First-principles data

Task: estimate the hybrid DFT (HSE06) result for the neutral Cu vacancy (V_Cu) in orthorhombic intermetallic Ir₂NiCu₂Al₃ (Cmm2) (supercell of 32 atoms).
Answer: D(E) averaged from about 0.4 eV below to about 0.4 eV above E_F 0.347 states/eV per atom

Q: What does hybrid DFT (HSE06) give for Cu substituting for Pd (site 1 of 4) in MoPd9Ag2 (P4/mmm) (1 in 18)?
A: The D(E) averaged from about 0.4 eV below to about 0.4 eV above E_F is 0.566 states/eV per atom.

Task: estimate the mBEEF result for a substitutional K impurity at the Ba site (K_Ba) in tetragonal intermetallic Ba₃Mg₄Zn₄ (I4̄2m) (1 of 9 replaced).
Answer: D(E) averaged from about 0.4 eV below to about 0.4 eV above E_F 0.773 states/eV per atom

Task: estimate the DFT-LDA result for a substitutional Al impurity at the Co site (Al_Co) (6-fold site) in cubic titanium cobalt germanide (Ti₄Co₇Ge₆) (Im3̄m) (1 of 14 replaced).
Answer: D(E) averaged from about 0.4 eV below to about 0.4 eV above E_F 0.850 states/eV per atom

Q: What does hybrid DFT (HSE06) give for a substitutional Cr impurity at the vanadium site (Cr_V) (6-fold site) in monoclinic vanadium molybdenum boride (V₃Mo₃B₄) (C2) (1 of 9 replaced)?
A: The D(E) averaged from about 0.4 eV below to about 0.4 eV above E_F is 0.339 states/eV per atom.

Task: estimate the HSE12s result for Zr3Ag (Pm-3n).
Answer: D(E) averaged from about 0.4 eV below to about 0.4 eV above E_F 0.895 states/eV per atom

Q: What does r2SCAN+D3(BJ)-ATM+SOC give for a substitutional Sb impurity at the Cu site (Sb_Cu) (site 2 of 2) in famatinite-type Cu₃AsSe₄ (1 of 12 replaced)?
A: The D(E) averaged from about 0.4 eV below to about 0.4 eV above E_F is 0.435 states/eV per atom.

Q: What does HISS give for a substitutional Bi impurity at the Zr site (Bi_Zr) (8-fold site) in Mn5Si3-type Zr₅Si₃ (P6₃/mcm) (Bi doping level: 5%)?
A: The D(E) averaged from about 0.4 eV below to about 0.4 eV above E_F is 0.381 states/eV per atom.

Task: estimate the hybrid DFT (HSE06) result for a substitutional S impurity at the C site (S_C) (next to 2 Hf and 4 Ta) in tetragonal hafnium tantalum carbide (HfTa₄C₅) (I4/m) (1 of 15 replaced).
Answer: D(E) averaged from about 0.4 eV below to about 0.4 eV above E_F 0.272 states/eV per atom

Q: What does DFT (r2SCAN) give for monoclinic intermetallic MgTa₃Fe₈ (Cm)?
A: The D(E) averaged from about 0.4 eV below to about 0.4 eV above E_F is 0.655 states/eV per atom, the DOS spin polarization near E_F is 9.25 % and the maximum site-projected spin moment is 2.452 μ_B.

Task: estimate the MS1 result for a neutral Fe-on-La antisite defect (Fe_La) in rhombohedral lanthanum iron palladium oxide (La₂FePdO₆) (R3̄) (supercell of 30 atoms) (remark: not the ground state).
Answer: D(E) averaged from about 0.4 eV below to about 0.4 eV above E_F 0.213 states/eV per atom, DOS spin polarization near E_F -27.17 %, total spin moment m_s of the cell 11.46 μ_B and maximum site-projected spin moment 3.990 μ_B

Q: What does r2SCAN+D3(BJ) give for neutral interstitial P (Pᵢ) in rhombohedral yttrium zirconium phosphide (YZrP₂) (R3̄m) (supercell of 28 atoms)?
A: The D(E) averaged from about 0.4 eV below to about 0.4 eV above E_F is 0.345 states/eV per atom.

Task: estimate the HSEsol result for a substitutional Ge impurity at the As site (Ge_As) (site 2 of 3) in triclinic In₆As₅Sb (P1̄) (1 of 10 replaced).
Answer: D(E) averaged from about 0.4 eV below to about 0.4 eV above E_F 0.427 states/eV per atom

Q: What does r2SCAN+rVV10 give for a substitutional As impurity at the S site (As_S) (site 4 of 5) in monoclinic Mo₂Re₂S₅Te₃ (Pm) (1 of 10 replaced)?
A: The D(E) averaged from about 0.4 eV below to about 0.4 eV above E_F is 0.378 states/eV per atom.

Q: What does DFT (r2SCAN) give for a neutral Sc-on-vanadium antisite defect (Sc_V) in cubic scandium vanadium fluoride (ScVF₆) (Fm3̄m) (supercell of 32 atoms) (remark: doubtful: the cells may be in different spin or electronic states, so their differences needn't come from the stated change)?
A: The D(E) averaged from about 0.4 eV below to about 0.4 eV above E_F is 0.306 states/eV per atom.

Task: estimate the DFT (r2SCAN) result for hexagonal cobalt silicide (Co₅Si₃) (P6₃/mcm).
Answer: D(E) averaged from about 0.4 eV below to about 0.4 eV above E_F 0.638 states/eV per atom, DOS spin polarization near E_F -52.12 % and maximum site-projected spin moment 1.094 μ_B